Computed values

Formula, Symmetry, System, Functional, Remark, Direct multiphonon capture cross-section at 300 K (electron capture at charge -2) [cm²], Direct multiphonon capture cross-section at 150 K (electron capture at charge -2) [cm²], Direct multiphonon capture cross-section at 450 K (electron capture at charge -2) [cm²], Direct multiphonon capture coefficient at 300 K (electron capture at charge -2) [cm³/s], Activation energy of the capture cross-section near 300 K (electron capture at charge -2) [eV]
monoclinic HfO2, P21/c, "Si on Hf's site next to W on Hf's site, net spin 2 μB at charge -2 and 1 μB at charge -3, in a metastable form at charge -2", HSE06 + one-dimensional multiphonon theory, "the pair isn't bound at some charges; such values missed their lab check badly, and real capture can be far faster", 7.8e-19, 3e-20, 4e-18, 7.3e-12, 0.11